bixbyite diindium trioxide (space group Ia-3), point defect Ni_In, charge -1, spin 1, on the In site with 6 O at a mean 2.18 Å, about S6 symmetry, nucleus: In with 6 O at 2.17 to 2.19 Å, 5.08 Å from the atom with the most spin, mean of 6 alike / r²SCAN on HSE06 geometries (remark: the isotropic part lacks core polarization) / A_iso(¹¹⁵In) -0.89 MHz / ¹¹⁵In anisotropic HF coupling A_aniso (A∥ = A_iso + 2A_aniso) 0.10 MHz